Relaxed structures from a DFT study of the aqueous oxidation of the Si-Ge bond of SiH2(OH)-GeH3 (a cluster model of SiGe) by peracetic acid with HF; 3 further explicit waters, its parts already together, multistep oxidation

They can include metastable forms and fragments. Learned potentials proposed many of the starting structures.

The reactants' complex (2 C, 1 F, 1 Ge, 17 H, 7 O and 1 Si atoms, singlet), relaxed in B3LYP-D4 in a continuum of water:
29
pbc="F F F"
O -0.656 -1.867 0.066
Si 0.869 -2.319 -0.437
Ge 1.254 -1.696 -2.719
O -1.843 0.526 -0.605
O -1.22 1.513 -1.427
C 0.125 1.555 -1.304
C 0.715 2.544 -2.259
O 0.745 0.854 -0.53
F -2.472 1.688 1.47
O 1.303 0.892 2.22
O -1.556 -1.946 2.644
O -1.122 0.568 3.103
H -0.967 -0.966 -0.19
H 0.897 -3.794 -0.273
H 1.915 -1.745 0.448
H 2.558 -0.887 -2.868
H 0.091 -0.822 -3.233
H 1.357 -2.932 -3.638
H -2.111 1.052 0.25
H 1.256 1.975 -3.032
H -0.049 3.171 -2.733
H 1.444 3.163 -1.717
H 1.18 0.915 1.248
H -0.162 0.723 2.811
H 1.707 1.744 2.448
H -1.001 -2.539 3.173
H -1.217 -2.023 1.717
H -1.745 1.084 2.388
H -1.294 -0.429 2.981

The products' complex (2 C, 1 F, 1 Ge, 17 H, 7 O and 1 Si atoms, singlet), relaxed in B3LYP-D4 in a continuum of water:
29
pbc="F F F"
O -0.879 0.933 -2.105
Si -1.61 1.744 -0.866
Ge 0.153 2.262 1.729
O -0.967 1.351 0.592
O 1.342 -1.63 -0.691
C 1.867 -1.029 0.25
C 1.893 -1.561 1.651
O 2.42 0.155 0.095
F -1.906 -1.475 -2.434
O 1.86 1.201 -2.229
O -1.87 -1.053 1.591
O -1.161 -2.568 -0.482
H -1.212 0.018 -2.295
H -3.044 1.38 -0.84
H -1.387 3.181 -1.13
H 1.186 2.968 0.843
H -0.745 3.251 2.488
H 0.74 1.176 2.629
H -1.565 -0.163 1.293
H 0.965 -1.231 2.147
H 2.744 -1.161 2.217
H 1.907 -2.658 1.64
H -1.584 -2.001 -1.523
H 0.881 1.078 -2.288
H 2.227 0.712 -2.982
H -1.492 -2.045 0.307
H -2.825 -0.96 1.732
H -0.186 -2.391 -0.497
H 2.251 0.517 -0.842

The reactants' complex (2 C, 1 F, 1 Ge, 17 H, 7 O and 1 Si atoms, singlet), relaxed in B3LYP-D4 in a continuum of water:
29
pbc="F F F"
O 0.504 -0.179 -1.279
Si -0.067 1.089 -2.215
Ge -0.281 2.969 -0.753
O -0.983 -1.459 0.511
O -1.303 -0.454 1.476
C -2.376 0.308 1.123
C -2.738 1.232 2.245
O -2.931 0.212 0.053
F 2.597 -3.548 -0.13
O 1.883 -2.13 -2.348
O 1.534 -2.259 1.584
O 2.168 0.279 0.931
H 1.011 -0.929 -1.727
H -1.37 0.717 -2.824
H 0.901 1.346 -3.312
H -1.522 3.812 -1.108
H 0.963 3.877 -0.845
H -0.414 2.486 0.703
H -0.439 -0.956 -0.172
H -1.906 1.369 2.947
H -3.053 2.195 1.824
H -3.591 0.787 2.783
H 2.138 -2.996 0.628
H 1.354 -2.699 -2.93
H 2.158 -2.707 -1.601
H 0.584 -2.209 1.343
H 1.843 -1.319 1.458
H 1.738 0.932 1.505
H 1.598 0.235 0.131

An intermediate (2 C, 1 F, 1 Ge, 17 H, 7 O and 1 Si atoms, singlet), relaxed in B3LYP-D4 in a continuum of water:
29
pbc="F F F"
O -3.108 0.198 0.155
Si -1.134 -0.172 0.952
Ge -0.369 1.679 -0.356
O 0.408 -0.778 1.641
O 0.999 0.254 2.452
C 2.289 0.476 2.15
C 2.863 1.562 3.007
O 2.891 -0.131 1.284
F 1.205 -0.956 -2.515
O -3.299 -0.159 -2.458
O 2.118 -1.991 -0.542
O -1.313 -1.946 -2.991
H -1.396 -2.698 -2.386
H -1.348 -1.491 0.323
H -1.814 0.156 2.223
H -1.054 2.981 0.12
H 1.157 1.891 -0.263
H -0.731 1.496 -1.844
H -3.202 0.102 -0.842
H 2.163 1.888 3.784
H 3.113 2.412 2.352
H 3.795 1.194 3.461
H 1.587 -1.385 -1.665
H -3.074 0.658 -2.929
H -3.495 1.059 0.384
H 1.462 -2.608 -0.18
H 2.27 -1.322 0.175
H -0.42 -1.581 -2.815
H -2.563 -0.79 -2.674

An intermediate (2 C, 1 F, 1 Ge, 17 H, 7 O and 1 Si atoms, singlet), relaxed in B3LYP-D4 in a continuum of water:
29
pbc="F F F"
O 1.37 -2.22 -1.611
Si 1.637 -1.203 0.397
Ge 2.504 0.628 -0.869
O -1.423 1.26 -0.748
O -1.954 0.6 0.406
C -2.475 -0.6 0.111
C -3.026 -1.259 1.339
O -2.486 -1.07 -1.012
F 1.763 -0.557 1.973
O -0.002 3.053 0.502
O -0.524 -0.907 -2.99
O 0.656 1.822 2.837
H -0.141 1.615 3.349
H 0.188 -1.461 0.404
H 2.525 -2.367 0.591
H 3.771 0.179 -1.631
H 2.893 1.822 0.031
H 1.494 1.132 -1.919
H -0.857 1.967 -0.286
H -2.942 -0.619 2.225
H -4.081 -1.514 1.154
H -2.471 -2.196 1.5
H 0.696 -1.755 -2.182
H 0.838 3.206 0.04
H 0.255 2.629 1.363
H -1.231 -0.824 -2.313
H -0.175 -0.007 -3.089
H 1.03 0.952 2.588
H 2.167 -2.308 -2.158

An intermediate (2 C, 1 F, 1 Ge, 17 H, 7 O and 1 Si atoms, singlet), relaxed in B3LYP-D4 in a continuum of water:
29
pbc="F F F"
O 0.157 2.917 2.729
Si -0.119 1.571 1.562
Ge 1.967 1.869 0.415
O -0.651 0.103 0.368
O 0.308 -0.966 0.428
C -0.244 -2.19 0.413
C 0.811 -3.251 0.496
O -1.443 -2.392 0.332
F -0.784 2.995 4.949
O -1.138 0.301 -2.096
O 1.057 -0.357 -3.309
O -2.708 -1.741 -2.117
H 0.227 3.806 2.349
H -0.175 0.594 2.675
H -1.351 2.147 0.957
H 3.142 1.217 1.185
H 2.003 1.285 -1.016
H 2.323 3.372 0.292
H -0.905 0.291 -1.079
H 0.736 -3.883 -0.403
H 0.599 -3.882 1.373
H 1.82 -2.828 0.573
H -0.393 2.967 4.008
H -1.797 -0.473 -2.208
H -0.288 0.061 -2.602
H 1.147 0.022 -4.199
H 1.794 0.022 -2.801
H -3.65 -1.519 -2.044
H -2.444 -2.058 -1.228

An intermediate (2 C, 1 F, 1 Ge, 17 H, 7 O and 1 Si atoms, singlet), relaxed in B3LYP-D4 in a continuum of water:
29
pbc="F F F"
O 0.626 -2.332 -1.611
Si 1.258 -1.411 0.261
Ge 2.192 0.333 -1.24
O -0.274 -0.337 -0.007
O -1.511 -0.751 0.7
C -2.311 -1.517 -0.046
C -3.603 -1.805 0.661
O -2.029 -1.915 -1.166
F 1.715 -0.648 1.741
O -0.341 2.141 0.695
O 0.353 3.647 -1.282
O 1.553 1.962 2.396
H 1.273 2.056 3.32
H 0.383 -2.446 0.896
H 2.515 -2.25 0.115
H 3.318 -0.326 -2.093
H 2.905 1.511 -0.509
H 1.295 1.043 -2.3
H -0.329 1.174 0.36
H -3.828 -2.876 0.562
H -3.569 -1.514 1.718
H -4.398 -1.237 0.152
H 0.769 -3.292 -1.621
H -0.077 2.748 -0.084
H 0.402 2.174 1.408
H 0.774 3.048 -1.924
H -0.408 4.025 -1.752
H 1.702 0.999 2.261
H -0.355 -2.204 -1.611
